r2SCAN predicts that La$_4$As$_2$TeS [No. 74] has a density of states within about 0.4 eV of the Fermi energy of 0.418 states/eV per atom.

HSE06 gives the In$_{\mathrm{Ti}}$ defect in C11b PdTi$_2$ (1 in 18) a density of states within about 0.4 eV of the Fermi energy of 0.567 states/eV per atom.

PBEsol gives the Si$_{\mathrm{Ga}}$ defect in GaZn$_2$Ti$_3$ [No. 12] (1 in 6) a density of states within about 0.4 eV of the Fermi energy of 0.879 states/eV per atom.

r2SCAN+rVV10 gives a neutral Zn-on-Ge antisite in Mn6ZnGeN2 [P4/mmm] (40-atom cell) a density of states within about 0.4 eV of the Fermi energy of 0.493 states/eV per atom, a spin polarization near the Fermi level of -52.51 %, a total magnetic moment per cell of 82.22 Bohr magnetons and a largest single-site spin moment (m$_{max}$) of 3.283 Bohr magnetons.

LDA gives Zr2TiN3 [P-62c] a density of states within about 0.4 eV of the Fermi energy of 0.584 states/eV per atom.

r2SCAN+D3(BJ) predicts that the S$_{\mathrm{Sn}}^{0}$ defect in SnVS$_3$Te [No. 156] (24-atom cell) has a density of states within about 0.4 eV of the Fermi energy of 0.339 states/eV per atom, a spin polarization near the Fermi level of 72.57 %, a total magnetic moment per cell of 4.701 Bohr magnetons and a largest single-site spin moment (m$_{max}$) of 1.434 Bohr magnetons.

vdW-DF-cx predicts that PdAg$_5$Sc$_2$In$_4$ [No. 107] has a density of states within about 0.4 eV of the Fermi energy of 0.360 states/eV per atom.

r2SCAN+SOC predicts that BiSc$_5$Te$_4$ [No. 12] has a density of states within about 0.4 eV of the Fermi energy of 0.727 states/eV per atom.